{"formula": "InGaZnO4 (IGZO)", "sg": "P2/m, #10", "case": "N–Li defect pair (N_O–Li_Zn), ordered cations, at the O site with nearest neighbours 2 Ga + 2 Zn (d_avg = 2.03 Å), spin moment 1 μB in the +1 charge state and 0 μB in the 0 charge state", "xc": "DFT (r2SCAN)", "remark": "one charge is never the lowest (negative U); the spin is unsure; from an extrapolated curve; such values missed their lab check", "reorganization energy in charge state +1, from the optimized geometry of charge state 0 [eV]": 0.95, "Huang-Rhys parameter for charge state +1, from the relaxed geometry of charge state 0": 26}